Task: estimate the r2SCAN+D3(BJ) result for AgYS2 (space group I41/amd).
Answer: average electron effective mass 0.28 m₀

Q: What does r2SCAN+SOC give for Heusler ScPd2Sn (space group Fm-3m) (+2% uniaxial strain along [001])?
A: The electronic DOS in a window of about ±0.2 eV centered on the Fermi energy is 0.452 states/eV per atom and the average Fermi velocity is 5.170 10⁵ m/s.

Q: What does DD-RSH-CAM+SOC give for Mg6GeO8 (space group Fm-3m)?
A: The calculated band-gap energy is 8.41 eV.

Q: What does HSEsol give for chromium diarsenide (space group C2/m)?
A: The electronic DOS in a window of about ±0.2 eV centered on the Fermi energy is 0.124 states/eV per atom.